Calculated properties

When alpha-MoSi<sub>2</sub> (space group I4/mmm) (at p = 12 GPa) is calculated with LAK, the density of states within about 0.2 eV of the Fermi energy is 0.064 states/eV per atom.